DFT results

ωB97M-V/SMD//B3LYP-D4 with no outer waters gives the reaction [ReO2Cl2(OH)(H2O)] (distorted octahedral, S = 0) → [ReO2Cl2(OH)] (trigonal bipyramidal, S = 0) in water (atom balance closed with H2O(liq)) (remark: not checked against measurements) a standard free energy change ΔG° at 25 °C of 20.4 kJ/mol.
LAK on r2SCAN geometries gives an In atom (bonded to 5 O and 1 H; to 6 O without the defect; 2.13 Å from the defect) at an O vacancy holding one H (charge +1; as H on metal; the missing O was bonded to 1 In, 1 Ga and 1 Zn; nearest metals Ga at 1.8 Å, Zn at 1.9 Å, In at 2.2 Å, Zn at 3.2 Å and Ga at 3.2 Å) in amorphous InGaZnO4 (cooled at 270 K/ps) (remark: such values missed their lab check, which had only other elements; a learned potential made the glass) a ¹¹⁵In nuclear quadrupole coupling constant (C_Q) of 204 MHz.